## CuGa3As2Se2 in P-4m2
MS2 results
remark: doubtful: it includes the strain energy of another functional's geometry
energy of formation: -0.38 eV/atom

## BaVF6 in R-3m
WC results
remark: doubtful: it includes the strain energy of another functional's geometry
energy of formation: -3.26 eV/atom

## AgAuInBS4 in I-4
HSE06 hybrid DFT results
energy of formation: -0.36 eV/atom

## AgCuN2 in C2/m
r2SCAN meta-GGA results
energy of formation: 1.17 eV/atom